Mg2SeS (I-42d) | HSEsol | cell volume per atom: 24 Å³ per atom
Tc2MnAs (Fm-3m) | DFT-r2SCAN | ΔH_f: -0.2 eV per atom
K2Mn4GeSe3 (Amm2) | r2SCAN+rVV10 | computed minimum vertical gap between the valence and conduction bands: 0.87 eV
Rb4K5Br9 (I4/mmm) | DFT-PBE | calculated density: 1.84 g/cm3 | ΔE vs. competing phases: 57 meV/atom | cohesive energy: 2.82 eV per atom
VCo5Pt2 (Amm2), double counting: fixed, kelvin: 600 | PBEsol+DMFT at 600 K with a fixed double counting | magnetic-ion character at the poorer band edge in DMFT, set to 0 if gapless or if a wide band determines the gap: 0.0 %
Ba2SnBr6 (Pnma) | HSEsol | computed bandgap energy: 3.9 eV
Th2PaTc2 (R-3) | DFT-r2SCAN | cell volume per atom: 24 Å³ per atom
Rb3Bi2Cl9 (P321) | DFT-HSE06 | computed minimum vertical gap between the valence and conduction bands: 3.95 eV
ZrZn2 (P63/mmc) | DFT-r2SCAN | ΔH_f: -0.4 eV per atom [observed: ZrZn2 (Fd-3m): formation enthalpy = -148 kJ/mol (298 K)]
Cs4GeSi3 (Cc) | DFT-r2SCAN | computed bandgap energy: 1.8 eV
Li5Cu9S9 (P3m1) | DFT-r2SCAN | total magnetic moment per atom: 0.0 Bohr magnetons per atom
Pd2HgSb2 (P63/mmc) | r2SCAN+rVV10 | calculated density: 10.13 g/cm3 | ΔE vs. competing phases: 111 meV/atom | cohesive energy: 3.28 eV per atom | DOS at E_F: 0.36 per eV per atom